Computed values

We ran HSE06 on Sn4In7Cd4NiAs16 (space group I-4) and found that its theoretical band gap is 0.00 eV.
We ran r2SCAN+U on a (100)-oriented surface of NiZnGeO4 (space group Pnma) and found that its ionization energy is 6.00 eV.